Simulation summary

Ge4Ir (P3121), magnesium substitutional on germanium (MgGe) (site 2 of 3), 1 of 24 replaced by HSE06 -> near-Fermi-level density of states (DOS, window half-width ≈ 0.4 eV) 0.214 states/eV per atom
CaScSe2 (P4/nmm), neutral scandium antisite on the selenium site (ScSe) (next to 1 Ca and 5 Sc), supercell of 32 atoms by WC -> near-Fermi-level density of states (DOS, window half-width ≈ 0.4 eV) 0.498 states/eV per atom